First-principles data

low-density a-InGaZnO<sub>4</sub> (ρ = 5.24 g/cm³), O atom (bonded to 2 In and 2 Zn; to 2 In and 1 Zn without the defect; 3.28 Å from the defect) at an O vacancy holding two H (charge +2; as one H on metal and a hydroxyl; the missing O was bonded to 2 In and 2 Zn; nearest metals Zn at 1.9 Å, Zn at 2.0 Å, In at 2.3 Å, In at 2.7 Å and Ga at 3.5 Å) | HSE06 on r²SCAN geometries (remark: such values missed their lab check; a learned potential made the glass) | oxygen-17 quadrupolar coupling C_Q: -2.01 MHz